r2SCAN run on orthorhombic Ca₃SnH₂ (space group Cmcm) finished: √⟨u²⟩ per Cartesian component for Ca at 298 K = 0.120 Å, √⟨u²⟩ per Cartesian component for Sn at 298 K = 0.110 Å, √⟨u²⟩ per Cartesian component for H at 298 K = 0.152 Å
r2SCAN+U run on orthorhombic NiCrO₄ (nickel chromate) (space group Cmcm) finished: specific isochoric heat capacity cv at T = 298 K = 0.613 J/g·K
r2SCAN+rVV10 run on monoclinic V₂MoO₈ (space group Cm) (remark: has imaginary modes; without LO-TO splitting) finished: maximum zone-center phonon frequency (no LO-TO splitting) = 1021 cm^-1
r2SCAN run on trigonal Tb₂O₂S (terbium oxysulfide) (space group P3̄m1) finished: vibrational Helmholtz free energy at 50 K = 50 meV atom⁻¹, vibrational Helmholtz free energy at 100 K = 48 meV atom⁻¹, vibrational Helmholtz free energy at 200 K = 36 meV atom⁻¹, vibrational Helmholtz free energy at 298 K = 15 meV atom⁻¹, vibrational Helmholtz free energy at 600 K = -88 meV atom⁻¹, vibrational Helmholtz free energy at 1000 K = -283 meV atom⁻¹